DFT results

DFT (LDA) predicts that AlInN3Sc (P3m1, No. 156) ((10-10) plane strained biaxially by -0.75%) has a directional harmonic mean hole mass ⟨1/mh*⟩⁻¹ of 0.698 mₑ, a strain energy of 1.827 meV/atom and an average in-plane stress (tensile positive) of -3.561 GPa.

GLLB-SC predicts that Cd4Mg2S3Se3 (P3m1, No. 156) has a directional harmonic mean hole mass ⟨1/mh*⟩⁻¹ of 0.502 mₑ.

DFT-PBEsol predicts that Ge5STe4 (Cm, No. 8) (+2.4% biaxial strain parallel to (001), zero out-of-plane strain) (remark: doubtful) has a directional harmonic mean hole mass ⟨1/mh*⟩⁻¹ of 0.155 mₑ.

DFT-PBE gives BiH3Mg3 (Pm-3m, No. 221) a directional harmonic mean hole mass ⟨1/mh*⟩⁻¹ of 0.559 mₑ.

DFT-PBEsol predicts that HfO4Zr (P4/mmm, No. 123) has a directional harmonic mean hole mass ⟨1/mh*⟩⁻¹ of 0.776 mₑ.

PBE+D3(BJ) predicts that AlB5N6 (R32) has a directional harmonic mean hole mass ⟨1/mh*⟩⁻¹ of 1.001 mₑ.

revTPSS gives BaPbAsI (Pmm2) (remark: doubtful: the gap is so narrow that the bands may be inverted) a directional harmonic mean hole mass ⟨1/mh*⟩⁻¹ of 0.853 mₑ.

SCAN gives GeO2Sn (P2_1/m, No. 11) a directional harmonic mean hole mass ⟨1/mh*⟩⁻¹ of 0.594 mₑ.

DFT-r2SCAN gives BiO4Se2Y3 (Amm2, No. 38) (+1% biaxial strain parallel to (010), zero out-of-plane strain) (remark: doubtful: the k-points may have missed a band edge, or a crossing of bands) a directional harmonic mean hole mass ⟨1/mh*⟩⁻¹ of 0.732 mₑ.

DFT-PBEsol gives O3SbTl (R-3, No. 148) (lattice fixed to that of BiSbO3) (remark: doubtful) a directional harmonic mean hole mass ⟨1/mh*⟩⁻¹ of 1.930 mₑ.

DFT-PBEsol gives Ga2InLu2N7Sc2 (Imm2, No. 44) a directional harmonic mean hole mass ⟨1/mh*⟩⁻¹ of 0.427 mₑ.

DFT-r2SCAN predicts that niobia (Pmmn, No. 59) has a directional harmonic mean hole mass ⟨1/mh*⟩⁻¹ of 2.139 mₑ.